When an ordered monolayer of the phosphonic acid C4H11O3P (R-PO(OH)2 → RPO3H* + H*, R = butyl, H* on a surface anion) on clean β-Ga2O3(010) is calculated with rev-vdW-DF2 (remark: not checked against measurements; the uncoated surface has a lower, rebuilt form; a small difference, which magnifies errors; at one density or more, protons moved, so the layer isn't quite the equation's product; at one density or more, includes a rearrangement of the surface), the reaction energy per added molecule (on going from 1.46 to 2.91 per nm², negative if favourable) is -3.5 eV and the reaction energy per added molecule (on going from 2.91 to 4.37 per nm², negative if favourable) is -2.5 eV. When Nb at the Hf position adjacent to Ba at the Hf position in monoclinic hafnia (charge -2, spin 1/2, about C1 symmetry, nucleus: Ba with 7 O at 2.37 to 2.59 Å, part of the defect, 3.34 Å from the atom with the most spin) is calculated with PBEsol on HSE06 geometries, the net spin on the atom (in its Voronoi cell) is 0.001 electrons. When the removal of one surface atom as H2O(g) on reconstructed (101) surface of α-cristobalite SiO2 with NH2, with 0.6 HCl per nm² adsorbed (1.63 nm² cell) is calculated with HSE06//r2SCAN+rVV10 (remark: not checked against measurements; an upper bound; the surface is metastable, as it has a lower form), the removal energy (at the easiest site found, with any ligands taken from the surface) is 4.31 eV. When Si at the In position in wurtzite indium(III) nitride (charge +1, no free-carrier scattering, 1e20 defects/cm³) is calculated with PBEsol (partly with r2SCAN force constants) + T-matrix and Boltzmann transport (remark: the same calculation in r2SCAN missed its lab check on dopants that give free carriers; the defect's scattering is probably a little low; the host's gap nearly or wholly closes in this functional), the mean phonon-defect scattering rate from the force-constant change alone (0.5 THz) is 0.013 ns⁻¹, the mean phonon-defect scattering rate from the force-constant change alone (1 THz) is 0.20 ns⁻¹, the mean phonon-defect scattering rate from the force-constant change alone (1.5 THz) is 1.2 ns⁻¹, the mean phonon-defect scattering rate from the force-constant change alone (2 THz) is 4.6 ns⁻¹, the mean phonon-defect scattering rate from the force-constant change alone (3 THz) is 34 ns⁻¹ and the mean phonon-defect scattering rate from the force-constant change alone (4 THz) is 53 ns⁻¹. When RhH(PF3)4* on H-precovered Rh(111), 7.6 H nm⁻² (1.57 nm² cell) is calculated with r2SCAN+rVV10//rev-vdW-DF2 (remark: the same calculation in rev-vdW-DF2 missed its lab check on clean surfaces; the slab's lower magnetic state isn't used), the adsorption energy (negative if bound) is -2.52 eV. When Nb at the Ni position in trigonal Ni2Al3 (P-3m1, No. 164) (rich limits set by the pure elements or spontaneous vacancies, ignoring other compounds) is calculated with optB86b-vdW on r2SCAN geometries (remark: not checked against measurements; may not be converged with the cell's size), the solution energy (Ni-rich, Nb from bulk Nb) is 3.75 eV and the solution energy (Al-rich, Nb from bulk Nb) is 2.20 eV. We ran optB86b-vdW on r2SCAN geometries on vacancy-mediated migration of Pt in cubic IrAl (Pm-3m, No. 221) (on Al's site, paired with a vacancy of Al) (remark: the same calculation in r2SCAN missed its lab check; may not be converged with the cell's size; an upper bound) and found that its activation energy of diffusion at a fixed vacancy concentration is 2.72 eV. We ran r2SCAN+rVV10 on the etch step (*N)2SiF2 + HF(g) + NH3(g) → (*N)SiF3 + *NH + NH3(g) (HF breaking the Si-N back bond, with NH3 as the proton's relay; once the site has reacted with 1 HF) on β-Si3N4(10-10) with 4.5 NH2 and 4.5 NH per nm² (1.32 nm² cell) (remark: this method missed its lab check on barriers; a higher saddle may lie on the way; a lower path may exist; the saddle covers only part of the step) and found that its activation barrier (from the adsorbed state) is 1.16 eV. When HfO2 (polar orthorhombic, No. 29) doped with Sr and Ta on 6.25% and 12.5% of the cation sites respectively (stress-free, one quasi-random Hf26Ta4Sr2O64 cell, uniform polarization reversal with oxygen crossing the cation planes, through Pbcm) is calculated with r2SCAN+rVV10, the volume per cation site (at the transition state) is 32.94 Å³ and the calculated band gap (at the transition state) is 3.78 eV. We ran r2SCAN with half a core hole on an O atom (neighbours Ga at 1.82 Å (which has 4 O), Zn at 1.95 Å (4 O), Ga at 2.01 Å (4 O); 2.88 Å from the defect) at an O vacancy (charge 0; the missing O was bonded to 3 Ga; nearest metals Ga at 1.5 Å, Ga at 1.5 Å, Ga at 2.0 Å, Ga at 3.2 Å and Zn at 3.3 Å) in amorphous Ga-Zn oxide (Ga:Zn = 5:1) (remark: such values missed their lab check; a learned potential made the glass) and found that its shift of the onset of the O K-edge absorption (relative to the same atom without the defect) is -1.02 eV and its shift of the centroid of the O K-edge absorption (relative to the same atom without the defect) is -0.32 eV. When adsorbed SiHCl2 on the mixed Ni/Si-terminated (111) surface of NiSi with an ethylcyclopentadienyl (EtCp) precoverage of 1.9 per nm² (1.54 nm² cell) is calculated with rev-vdW-DF2 (remark: this method missed its lab check on clean surfaces; the clean surface's cell may differ in width), the change in adsorption energy from the clean surface (positive if weaker) is -0.13 eV. We ran PBEsol on Cu substituting for Si at the coincidence interface of tetragonal WSi2(110) with N-terminated TiN(111) (one solute atom per 0.71 nm², matched at 4:9 surface cells, rotated by 0.2°, TiN strained by 1.2% and 0.4%) (remark: the same calculation in r2SCAN missed its lab check; an idealized interface, with no sites tried inside the TiN; the fracture surfaces are metastable) and found that its Rice-Wang change in the work of separation per solute atom (negative if embrittling) (solute on the WSi2 fracture surface) is -0.14 eV.